crystal, space group, theory, remark, alloy formation enthalpy from the Fm-3m parent compounds HfN and ZrN [meV per atom]
ordered Hf0.5Zr0.5N, P4/mmm, DFT-LDA, doubtful: it includes the strain energy of another functional's geometry, 1.421